Computed values

According to PBE0-D3(BJ) on r²SCAN+rVV10 geometries, one Ne atom in low-k organosilicate glass (SiCOH) with a 1:1 CH3:Si ratio (Si<sub>22</sub>C<sub>22</sub>O<sub>33</sub>H<sub>66</sub> supercell) (remark: not checked against measurements; the glass is a bond-switching model; in some cells the gas only turns or shifts at the saddle, or what the saddle joins is unconfirmed, or the barrier is only a lower bound for its path, or one of the path's saddles is unconfirmed, so the barrier may be too low) has a barrier to permeation (highest point of the easiest path through the glass, relative to the free gas, median over 5 cells) of 0.21 eV and a barrier to diffusion (highest point of the easiest path through the glass, relative to the lowest site, median over 5 cells) of 0.29 eV.
At the r²SCAN on r²SCAN+rVV10 geometries level, one Xe atom in hydrogen-free a-SiOC containing 9 at.% carbon (Si<sub>42</sub>C<sub>10</sub>O<sub>64</sub> cell) (passing through a ring of 7 Si and 7 O at one periodic cell's bottleneck, centred 2.31 Å from the nearest atom of the undisturbed structure, closest contact 2.70 Å between Xe of the gas and O of the glass) (remark: not checked against measurements; the glass is a bond-switching model) shows a barrier to permeation (highest point of the easiest path through the glass, relative to the free gas) of 3.07 eV and a barrier to diffusion (highest point of the easiest path through the glass, relative to the lowest site) of 3.17 eV.
At the r²SCAN on r²SCAN+rVV10 geometries level, one CO molecule in low-density amorphous SiO<sub>2</sub> (passing through a ring of 8 Si and 8 O at one periodic cell's bottleneck, centred 2.76 Å from the nearest atom of the undisturbed structure, closest contact 2.85 Å between C of the gas and O of the glass) (remark: not checked against measurements; the glass is a bond-switching model) shows a barrier to permeation (highest point of the easiest path through the glass, relative to the free gas) of 0.07 eV and a barrier to diffusion (highest point of the easiest path through the glass, relative to the lowest site) of 0.19 eV.
According to r²SCAN on r²SCAN+rVV10 geometries, one H2O molecule in a-SiO_x with x = 1.5 (simulation cell: Si<sub>44</sub>O<sub>66</sub>) (remark: not checked against measurements; the glass is a bond-switching model) has a barrier to permeation (highest point of the easiest path through the glass, relative to the free gas, median over 5 cells) of 0.42 eV and a barrier to diffusion (highest point of the easiest path through the glass, relative to the lowest site, median over 5 cells) of 0.90 eV.